Computed values

the study of adsorption in HSE06+D4 (starting from r2SCAN's structures) run on Ag5Au2Al (Pbam), (041) surface finished: adsorption energy of H by HSE06+D4 = -0.11 eV, adsorption energy of Cl by HSE06+D4 = -1.34 eV, adsorption energy of H less that of Cl by HSE06+D4 = 1.23 eV
r2SCAN run on VSe2I2 (C2/m) finished: density = 4.88 g/cm³, energy above competing phases = 50 meV/atom, cohesive energy = 2.96 eV/atom